Computed values

hybrid DFT (HSE06) run on Be2ZnTe3 [Cc], (010) slab, 18.3 Å film finished: surface energy per unit area = 0.4 J m-2
DFT-LDA run on Zr2TiIr2In3 [Amm2], (010) slab, 19.3 Å film (remark: doubtful: it includes the strain energy of another functional's geometry) finished: surface energy per unit area = 2.2 J m-2
EAM (force field) run on MgZr3Co2 [P4/mmm], (110) surface, 6.5 Å film finished: surface energy per unit area = 1.7 J m-2
DFT (PBEsol) run on SrAu5Zn [I-4m2], (100) slab, 3.6 Å film finished: surface energy per unit area = 1.1 J m-2
hybrid DFT (HSE06) run on Sc3Ir2Sn [P4/mmm], (110) slab, 8.8 Å film (remark: doubtful: it includes the strain energy of another functional's geometry) finished: surface energy per unit area = 1.5 J m-2
optB88-vdW run on Sr3Mg2Al4 [C2/m], (010) slab, 7.2 Å film (remark: doubtful: it includes the strain energy of another functional's geometry) finished: surface energy per unit area = 0.8 J m-2
rev-vdW-DF2 run on Li2SrAg2P2 [R-3m], (10-11) slab, 7.4 Å film (remark: doubtful: it includes the strain energy of another functional's geometry) finished: surface energy per unit area = 1.1 J m-2
vdW-DF3-opt2 run on BaCaGa [P4/nmm], (101) slab, 8.6 Å film (remark: doubtful: it includes the strain energy of another functional's geometry) finished: surface energy per unit area = 0.6 J m-2
optPBE-vdW run on Mg2MnSe3 [Imm2], (100) surface, 6.3 Å film (remark: not the ground state; doubtful: it includes the strain energy of another functional's geometry) finished: surface energy per unit area = 0.6 J m-2
hybrid DFT (HSE06) run on MoCo3Ni4 [I4/mmm], (100) slab, 6.9 Å film (remark: doubtful: it includes the strain energy of another functional's geometry) finished: surface energy per unit area = 2.0 J m-2
BEEF-vdW run on YPtAg [Cmcm], (010) slab, 19.0 Å film (remark: doubtful: it includes the strain energy of another functional's geometry) finished: surface energy per unit area = 1.5 J m-2
hybrid DFT (HSE06) run on IrBi2 [C2/m], (001) slab, 5.8 Å film (remark: doubtful: it includes the strain energy of another functional's geometry) finished: surface energy per unit area = 0.4 J m-2
DFT (PBEsol) run on PtCu4Ga [P-3m1], (10-10) slab, 10.8 Å film finished: surface energy per unit area = 1.5 J m-2
DFT (PBEsol) run on HfZrPd4In2 [P-6m2], (11-20) slab, 8.9 Å film finished: surface energy per unit area = 1.6 J m-2
DFT (r2SCAN) run on Au5In [P2/m], (110) slab, 11.4 Å film (remark: doubtful: the cells may differ in a second way, such as a distortion that only some of them made, so their differences needn't come from the stated change) finished: surface energy per unit area = 0.7 J m-2
DFT (PBEsol) run on La2RhAs2 [P63/mmc], (10-10) surface, 11.0 Å film finished: surface energy per unit area = 1.3 J m-2
hybrid DFT (HSE06) run on WAs2 [Cmc2_1], (010) slab, 11.7 Å film (remark: doubtful: it includes the strain energy of another functional's geometry) finished: surface energy per unit area = 1.2 J m-2
DFT (PBEsol) run on Co3Si [Cmcm], (110) slab, 14.2 Å film finished: surface energy per unit area = 2.5 J m-2
r2SCAN+SOC run on Ti2TaW2Mo4 [C2/m], (100) surface, 6.4 Å film finished: surface energy per unit area = 3.2 J m-2
optB88-vdW run on Sr2CaIr [Pnma], (010) slab, 9.7 Å film (remark: doubtful: it includes the strain energy of another functional's geometry) finished: surface energy per unit area = 0.5 J m-2
DFT (PBEsol) run on TiVCrMn [P4mm], (110) slab, 10.2 Å film finished: surface energy per unit area = 3.0 J m-2
hybrid DFT (HSE06) run on La4CoTe2 [I4/mmm], (100) slab, 4.8 Å film (remark: doubtful: it includes the strain energy of another functional's geometry) finished: surface energy per unit area = 0.6 J m-2
mBEEF run on IrIn2 [I4/mcm], (101) slab, 10.7 Å film (remark: doubtful: it includes the strain energy of another functional's geometry) finished: surface energy per unit area = 0.7 J m-2
hybrid DFT (HSE06) run on layered perovskite Sr2TiO4, (100) slab, 9.7 Å film finished: surface energy per unit area = 1.1 J m-2